amorphous indium gallium zinc oxide with an atomic ratio of In:Ga:Zn = 3:1:1, Ga atom (bonded to 4 O; 3.69 Å from the defect) at an O vacancy (charge 0; the missing O was bonded to 3 In; nearest metals In at 1.7 Å, In at 1.9 Å, In at 2.0 Å, In at 3.6 Å and Zn at 3.7 Å) by LAK on r2SCAN geometries (remark: such values missed their lab check; a learned potential made the glass; the sign means little, as η is near 1) → ⁷¹Ga quadrupolar coupling constant C_Q 22.8 MHz
bare InAs(111)B surface in its (2×2) phase, neutral P atom on As's site, periodic surface cell, 1.92 nm² by RPBE//r2SCAN+rVV10 (remark: r2SCAN+rVV10 missed its lab check) → ΔE$_{seg}$ from layer 5 to an adatom position (negative values favour segregation) 0.20 eV, segregation energy to an adatom-bearing site of the outermost atomic layer from the fifth (negative values favor segregation) 0.01 eV, energy change on moving the solute from the fifth atomic layer to a threefold top-layer site (negative if favourable) 0.17 eV, segregation energy E$_{seg}$ in the third atomic layer relative to the fifth (negative if favourable) -0.07 eV